| formula | symmetry | method | states at the Fermi level [per eV per atom] |
|---|---|---|---|
| tetragonal Mg3 Pd12 W1 | P4/mmm | r²SCAN | 0.67 |